Within PBEsol, SnGeSe2 in P4/mmm is found to have an E_form of -0.31 eV per atom.